Computed values

Task: estimate the DFT-r2SCAN result for Cu1 O8 V3 in P-1, #2 (at 300 kelvin).
Answer: cubic forces at classical thermal displacements percent of harmonic 15, four phonon percent of heat carrying phonons scattering 7 and tunnelling percent of conductivity 6